Y2AgAl3 [R-3m] by r²SCAN, from the Fermi surface -> average Drude plasma frequency 4.57 eV